Simulation summary

* B-niobium(V) oxide (C2/c): PBE calculated band gap 2.55 eV [measured: Nb2O5 (phase not stated): band gap 3.4 eV (n-type)]
* HfTeO4 (Cmmm): r2SCAN (remark: doubtful: it includes the strain energy of another functional's geometry) energy of formation -2.23 eV per atom
* InAlSe3 (C2/m), +3% uniaxial deformation along [100]: PBEsol volume 24.2 Å³ per atom
* YIn2N3 (P-3m1): LDA elastic constant C33 329.8 GPa, elastic constant C44 85.20 GPa, Poisson's ratio (Hill average) 0.274, longitudinal speed of sound in a polycrystal 6.386 km/s, transverse speed of sound in a polycrystal 3.561 km/s, elastic Debye temperature 504.8 K
* W2Mo2SeTe7 (Pm), -1% uniaxial deformation along [010]: HSE06@PBE calculated smallest direct gap 1.289 eV
* CdZn2O3 (I-4m2): PBEsol lattice constant a 3.317 Å, lattice constant c 14.37 Å, density 6.116 g/cm³, mean distance to the nearest neighbour 2.015 Å, shortest distance from O to its first shell of neighbours 1.980 Å, longest distance from O to its first shell of neighbours 2.187 Å
* niobium disulfide, ultrathin sheet, uniaxially strained in-plane by +3%, normal to a shortest lattice vector: PBE density of states within about 0.2 eV of the Fermi level 0.902 states/eV per atom, energy relative to the unstrained cell 7.094 meV/atom, uniaxial stress, positive in tension 2.564 N/m
* MgCdSiGeO6 (R3): mBJ hole mass (harmonic mean over directions) 2.165 m_e
* sodium bromide (Fm-3m), in the AgBr lattice: revPBE+D3(BJ) hole mass (harmonic mean over directions) 0.918 m_e
* MgCd2Zn3O6 (P3m1): PET-OMat-S (machine-learned potential) shear modulus (Hill average) 33.67 GPa, Young's modulus (Hill average) 91.53 GPa, elastic constant C11 150.5 GPa, elastic constant C12 83.59 GPa, elastic constant C13 82.84 GPa, elastic constant C33 180.0 GPa
* TiTaRuCu (P4mm): LDA volume 14.1 Å³ per atom
* SnBiSbTe4, sheet: HSEsol calculated band gap 0.92 eV
* HfZrTiS6 (P3m1): PBE density of states within about 0.2 eV of the Fermi level 0.343 states/eV per atom
* Heusler TiAlRu2 (Fm-3m): PBEsol density of states within about 0.2 eV of the Fermi level 0.882 states/eV per atom, mean Fermi velocity 3.374 10⁵ m/s
* LiInB2C2 (Imm2): PET-OMAD-S (machine-learned potential) (remark: without LO-TO splitting) top optical phonon 1154 cm⁻¹
* ScInN2 (P4/mmm), -0.5% uniaxial deformation along [001]: PET-MAD-S 1.6 (machine-learned potential) energy relative to the unstrained cell 0.241 meV/atom, uniaxial stress, positive in tension -1.311 GPa